## Fe5Co2Ge (space group Fmmm)
PBE results
E_f: -0.1 eV atom⁻¹